Computed values

| Formula | Space group | System | Functional | Remark | Result |
|---|---|---|---|---|---|
| ordered Sr0.5Ca0.5ZnSi | P-3m1 | - | r²SCAN+SOC | - | density of states within about 0.4 eV of the Fermi level 0.223 states/eV per atom |
| In8N3As5 | I-4m2 | neutral N monovacancy (V_N) (site 1 of 2), 32-atom cell | DFT-r2SCAN | - | density of states within about 0.4 eV of the Fermi level 0.234 states/eV per atom |
| ScGe2BiSe5 | P3m1 | Li-on-Ge substitution (Li_Ge) (site 2 of 2), 1 in 8 | rVV10 | - | density of states within about 0.4 eV of the Fermi level 0.196 states/eV per atom |
| V3Al | Pm-3n | - | r²SCAN+rVV10 | - | density of states within about 0.4 eV of the Fermi level 1.211 states/eV per atom; spin polarisation near the Fermi level -12.81 %; largest spin moment on one atom 0.441 μB |
| GeSi6C | Pmm2 | - | r²SCAN+SOC | - | density of states within about 0.4 eV of the Fermi level 0.055 states/eV per atom |
| Ga2NiY | Cmcm | - | DFT-PBEsol | - | density of states within about 0.4 eV of the Fermi level 0.440 states/eV per atom; shear modulus (Hill average) 54.28 GPa; Young's modulus (Hill average) 138.4 GPa; Poisson's ratio (Hill average) 0.275; longitudinal speed of sound in a polycrystal 4.954 km/s; transverse speed of sound in a polycrystal 2.759 km/s |
| RhY6Te2 | P31m | - | TASK | - | density of states within about 0.4 eV of the Fermi level 0.809 states/eV per atom |
| Cr | Im-3m | neutral O interstitial, 32-atom cell | DFT-PBEsol | - | density of states within about 0.4 eV of the Fermi level 0.811 states/eV per atom |
| Al2Cu8NiRu | P3m1 | Pt-on-Ni substitution (Pt_Ni), 1 in 4 | HISS | - | density of states within about 0.4 eV of the Fermi level 0.294 states/eV per atom |
| LaScZn4 | F-43m | - | DFT-HSE06 | - | density of states within about 0.4 eV of the Fermi level 0.481 states/eV per atom |
| Ba2CaMg3 | P4/mmm | Zr substituting for Ca, 25% Zr | DFT-HSE06 | - | density of states within about 0.4 eV of the Fermi level 0.801 states/eV per atom |
| Hf8C4N | R-3m | Si-on-C substitution (Si_C) (site 1 of 2), 1 in 8 | DFT-r2SCAN | - | density of states within about 0.4 eV of the Fermi level 0.355 states/eV per atom |
| GaIrMn2 | P4/mmm | - | DFT-r2SCAN | not the ground state; doubtful: it relaxed to a cell whose proportions differ from the given one's by over 8% | density of states within about 0.4 eV of the Fermi level 0.484 states/eV per atom; spin polarisation near the Fermi level -30.74 %; largest spin moment on one atom 3.890 μB |
| ordered LaCuGe0.5Sn0.5 | P-6m2 | - | r²SCAN+SOC | - | density of states within about 0.4 eV of the Fermi level 0.423 states/eV per atom |
| vanadium monoboride (VB) | I41/amd | - | r²SCAN+D3(BJ) | - | density of states within about 0.4 eV of the Fermi level 0.338 states/eV per atom |
| Cu3Pt | Pm-3m | Be-on-Cu substitution (Be_Cu), 1 in 24 | DFT-HSE06 | - | density of states within about 0.4 eV of the Fermi level 0.219 states/eV per atom |
| Pt8Zr4S12AsSe11 | P3m1 | - | HSE06+D3(BJ) | - | density of states within about 0.4 eV of the Fermi level 0.079 states/eV per atom |
| Ru4VNb3 | P4/mmm | neutral vanadium monovacancy (v_V), 32-atom cell | DFT-r2SCAN | - | density of states within about 0.4 eV of the Fermi level 0.848 states/eV per atom |
| SnZnAu2Sr | I-4m2 | neutral antisite Sn on the Au sublattice (Sn_Au), 25-atom cell | rev-vdW-DF2 | - | density of states within about 0.4 eV of the Fermi level 0.424 states/eV per atom |
| Al3Cu7Ru2 | P3m1 | neutral Cu monovacancy (V_Cu) (next to 3 Al and 8 Cu), 36-atom cell | optB88-vdW | - | density of states within about 0.4 eV of the Fermi level 0.491 states/eV per atom |
| Sn2NbHfS8 | - | 2D slab | DFT-PBEsol | - | density of states within about 0.4 eV of the Fermi level 0.257 states/eV per atom |
| ZnCo2Y6 | Immm | Mn-on-Co substitution (Mn_Co) (9-fold site), 1 in 8 | DFT-PBEsol | - | density of states within about 0.4 eV of the Fermi level 1.034 states/eV per atom; spin polarisation near the Fermi level -6.22 %; net spin moment of the cell 2.642 μB; largest spin moment on one atom 1.960 μB |
| VNb2TaN4 | P-6m2 | W-on-vanadium substitution (W_V), 1 in 4 | WC | - | density of states within about 0.4 eV of the Fermi level 0.126 states/eV per atom |
| ZnRh4La2Ge3 | P-4m2 | neutral La monovacancy (V_La), 30-atom cell | BEEF-vdW | - | density of states within about 0.4 eV of the Fermi level 0.574 states/eV per atom |